With r2SCAN, we obtain for CePd2Si2 [I4/mmm] a bandwidth of hyperbolic dispersion of 0.00 eV and an avg. Im ε_inter for λ from 800 to 2500 nm of 38.
With r2SCAN, we obtain for Cu1 Ni5 [#123] a bandwidth of hyperbolic dispersion of 0.00 eV and an avg. Im ε_inter for λ from 800 to 2500 nm of 36.
Calculations on Ca2Rh4Sn3Ge [P-4m2] with r2SCAN yield a bandwidth of hyperbolic dispersion of 0.00 eV and an avg. Im ε_inter for λ from 800 to 2500 nm of 41.
With r2SCAN, we obtain for Al1 Cu1 Ni1 [#62] a bandwidth of hyperbolic dispersion of 0.00 eV and an avg. Im ε_inter for λ from 800 to 2500 nm of 30.
With r2SCAN, we obtain for Ti2WP2 [P4/mbm] a bandwidth of hyperbolic dispersion of 0.00 eV and an avg. Im ε_inter for λ from 800 to 2500 nm of 48.
Calculations on Ge1 Nb5 [#65] with r2SCAN yield a bandwidth of hyperbolic dispersion of 0.00 eV and an avg. Im ε_inter for λ from 800 to 2500 nm of 58.
With r2SCAN+rVV10, we obtain for Au3 Ba3 P2 [#63] a bandwidth of hyperbolic dispersion of 0.18 eV and an avg. Im ε_inter for λ from 800 to 2500 nm of 7.3.
With r2SCAN, we obtain for Hf4 In1 Zr3 [#71] a bandwidth of hyperbolic dispersion of 0.00 eV and an avg. Im ε_inter for λ from 800 to 2500 nm of 45.